Task: estimate the r²SCAN result for the (110) face of Mn3Pt2Ni5 (Pmmm) (d_slab = 4.2 Å).
Answer: magnetic moment 1.70 μB/atom

Task: estimate the r²SCAN result for the (110) face of RhCo4 (I4/mmm) (d_slab = 5.4 Å).
Answer: density of states within about 0.2 eV of the Fermi level 0.804 states/eV per atom, spin polarisation near the Fermi level -60.94 % and largest spin moment on one atom 2.156 μB

Task: estimate the LDA result for the (101) face of CoCuSn4 (P4/mmm) (d_slab = 14.4 Å).
Answer: work function 4.46 eV

Task: estimate the r²SCAN result for the neutral manganese vacancy (VMn) (next to 8 Al and 4 Mn) in Mn4GaAl3 (Pmmm) (simulation box of 32 atoms).
Answer: density of states within about 0.4 eV of the Fermi level 0.512 states/eV per atom, spin polarisation near the Fermi level -33.19 %, net spin moment of the cell 42.03 μB and largest spin moment on one atom 3.303 μB

Task: estimate the r²SCAN result for Ba2AsH (P4/nmm).
Answer: hole mass (harmonic mean over directions) 0.450 m_e

Task: estimate the r²SCAN result for the (100) surface of Fe4ZnGa (C2/m) (10.5 Å film).
Answer: work function 3.71 eV

Q: What does r²SCAN give for the (001) face of ScAu4 (I4/m) (d_slab = 4.0 Å)?
A: The surface energy is 1.34 J/m2.

Task: estimate the LDA result for AtCl3 (Cmc21).
Answer: calculated band gap 0.99 eV

Q: What does HSE06 give for Mg7Sc7P2Se12 (P1) (far pair)?
A: The density of states within about 0.4 eV of the Fermi level is 0.405 states/eV per atom.

Task: estimate the LDA result for a neutral tellurium-on-arsenic antisite (TeAs) in Sc3As2Te (I4/mmm) (30-atom supercell, elemental reference states) (remark: doubtful: it includes the strain energy of another functional's geometry).
Answer: formation energy 0.00 eV

Task: estimate the v2-sregTM result for a silver substitutional on titanium (AgTi) in ilmenite-type ZnTiO3 (R-3) (1 out of 8).
Answer: net spin moment of the cell 0.997 μB and largest spin moment on one atom 0.336 μB

Task: estimate the HSE06 result for the (100) surface of BaRu2O6 (Pbam) (9.0 Å film) (remark: doubtful).
Answer: work function 5.12 eV

Task: estimate the PET-OMat-S (machine-learned potential) result for CdZnSiGeAs4 (I-4).
Answer: formation energy -0.12 eV/atom

Task: estimate the HSE06 result for a neutral O interstitial in BaBiBO4 (C2/m) (42-atom cell, from the pure elements).
Answer: formation energy 0.80 eV

Q: What does HSE06 give for a nitrogen substitutional on sulfur (NS) (next to 2 Mo and 1 Ta) in a sheet of TaMoS2Se2 (1 out of 12) (remark: doubtful)?
A: The work function is 5.93 eV.

Task: estimate the HSE06 result for the (11-20) face of BaLaNO (R3m) (d_slab = 5.7 Å).
Answer: mean distance to the nearest neighbour 2.318 Å, distance between the film's outermost nuclei 3.917 Å and shortest distance between two atoms 2.124 Å